{"formula": "cubic Mn1 Ni1 Sn1", "sg": "F-43m, #216", "case": "(110)-oriented surface, d_slab = 6.1 Å", "xc": "DFT (LDA)", "remark": "doubtful: it includes the strain energy of another functional's geometry", "surface energy γ [J m⁻²]": 1.60}
{"formula": "monoclinic Br2 S2 Zr1", "sg": "C2/m, #12", "xc": "r²SCAN+D3(BJ)", "hole effective mass mh* harmonically averaged over directions [m₀]": 2.505}
{"formula": "rhombohedral Al1 C3 Hf2 Ta1", "sg": "R3m, #160", "case": "neutral Hf vacancy (site 2 of 2), 28-atom supercell", "xc": "DFT-HSE06", "average DOS within approximately ±0.4 eV of the Fermi level [states/eV per atom]": 0.298}
{"formula": "trigonal C2 Si1 Ti1", "sg": "P3m1, #156", "case": "(11-20)-oriented surface, d_slab = 6.5 Å", "xc": "DFT-HSE06", "electron affinity [eV]": 2.95}
{"formula": "Pb6Sn2S7Se", "sg": "Pmmm", "case": "In substituting for Sn, 1 in 4", "xc": "DFT-HSE06", "computed E_LUMO − E_HOMO [eV]": 0.000}
{"formula": "tetragonal Bi2 Ca1 Rh1", "sg": "P4/nmm, #129", "case": "(100)-oriented surface, d_slab = 9.0 Å", "xc": "DFT (LDA)", "average DOS within approximately ±0.2 eV of the Fermi level [states/eV per atom]": 0.350}
{"formula": "monoclinic Ba2 H1 I1 O1", "sg": "C2/m, #12", "case": "(100)-oriented surface, d_slab = 18.2 Å", "xc": "DFT-PBEsol", "E_vac − E_VBM [eV]": 4.48}
{"formula": "CrRh2", "case": "(001) film, about 11 Å thick, with Mo for the outermost Cr", "xc": "DFT-PBEsol", "nearest-neighbor distance averaged over all atoms [Å]": 2.570, "distance between the outermost atomic planes [Å]": 9.379, "distance from a substituted site to the nearest host atom in the film [Å]": 2.608}
{"formula": "PtPdAgGa", "sg": "P4mm", "case": "Pb substituting for Ga, 1 in 8", "xc": "HSEsol", "average DOS within approximately ±0.4 eV of the Fermi level [states/eV per atom]": 0.209}
{"formula": "monoclinic C6 Ga1 In3 Tl4", "sg": "Pm, #6", "xc": "OFR2", "remark": "doubtful: it includes the strain energy of another functional's geometry", "formation energy per atom [eV per atom]": 1.11}
{"formula": "orthorhombic Al8 Cu1 Ir1 Pt2", "sg": "C222, #21", "xc": "DFT-r2SCAN", "average DOS within approximately ±0.4 eV of the Fermi level [states/eV per atom]": 0.385}
{"formula": "hexagonal Co3 Fe1 Ni3", "sg": "P63/m, #176", "case": "neutral Fe-on-Ni antisite defect, 28-atom supercell", "xc": "DFT-r2SCAN", "average outward displacement of the defect's nearest neighbors [Å]": 0.019, "maximum atomic displacement in the host lattice [Å]": 0.063}
{"formula": "YPtPdIn", "sg": "P63mc", "case": "neutral Pt vacancy, 32-atom cell, from the pure elements", "xc": "DFT-HSE06", "remark": "doubtful: it includes the strain energy of another functional's geometry", "E_f [eV]": 2.22}
{"formula": "Co26Pb", "sg": "Fm-3m", "xc": "PBEsol+DMFT", "largest lasting magnetic moment of any d shell in the paramagnetic regime [Bohr magnetons]": 0.922, "largest instantaneous d-electron local moment [Bohr magnetons]": 1.675}
{"formula": "zinc blende beryllium selenide", "sg": "F-43m, #216", "case": "Au substitutional on Be, 1 in every 27 substituted", "xc": "DFT-r2SCAN", "substitutional energy [eV]": 3.33}
{"formula": "Mg2PdAl", "sg": "P63/mmc", "case": "(0001) surface, 17.2 Å film", "xc": "r²SCAN+SOC", "average DOS within approximately ±0.2 eV of the Fermi level [states/eV per atom]": 0.306}
{"formula": "tetragonal Fe2 K1 La1 O6", "sg": "P4/mmm, #123", "case": "Zn substitutional on Fe, 1 in every 8 substituted", "xc": "DFT-r2SCAN", "average DOS within approximately ±0.4 eV of the Fermi level [states/eV per atom]": 0.112, "total spin moment ms of the cell [Bohr magnetons]": 25.98, "maximum spin magnetic moment on a single atom [Bohr magnetons]": 3.346}
{"formula": "Ta5Se4", "sg": "I4/m", "xc": "DFT (LDA)", "computed band-gap energy [eV]": 0.00}
{"formula": "Cd5SSe2Te2", "sg": "Cm", "case": "(010) surface, 6.6 Å film", "xc": "mBEEF", "remark": "doubtful: it includes the strain energy of another functional's geometry", "surface energy γ [J m⁻²]": 0.29}
{"formula": "monoclinic Hf1 N8 Ti7", "sg": "C2/m, #12", "xc": "DFT-r2SCAN", "a-axis length [Å]": 6.047, "lattice parameter b [Å]": 8.549, "unit-cell edge length c [Å]": 6.058}
{"formula": "Cd4I5Br3", "sg": "Pm", "xc": "rVV10", "remark": "doubtful: it relaxed to a cell whose proportions differ from the given one's by over 8%", "B0 [GPa]": 21}
{"formula": "tetragonal Cu5 Pd4", "sg": "I4/mmm, #139", "case": "(100)-oriented surface, d_slab = 8.0 Å", "xc": "DFT-HSE06", "remark": "doubtful: it includes the strain energy of another functional's geometry", "surface energy γ [J m⁻²]": 1.54}
{"formula": "layered LiMoO2", "sg": "R-3m, #166", "case": "(10-10)-oriented surface, d_slab = 4.8 Å", "xc": "DFT-r2SCAN", "nearest-neighbor distance averaged over all atoms [Å]": 1.881, "slab thickness between the outermost nuclei [Å]": 6.763, "minimum atomic pair distance r_min [Å]": 1.808}
{"formula": "trigonal Cs1 K1 Na2 Te2", "sg": "P-3m1, #164", "xc": "DFT (LDA)", "computed direct gap Eg,dir [eV]": 1.714}